Simulation summary

Within r2SCAN ΔSCF on r2SCAN+rVV10 geometries, an F atom (bonded to 3 La of the surface; F-surface La 2.46 to 2.59 Å) of reacted XeF2 (split into Xe (on La) and 2 × F (on La)) on clean (0001) surface of hexagonal La2O3 (adsorbed at a surface density of 0.83 × 10¹⁴ per cm²) (remark: not checked against measurements; other products may be lower) is found to have an initial-state contribution to the F 1s core-level shift relative to F bonded to Xe in gas-phase XeF2 of -1.22 eV.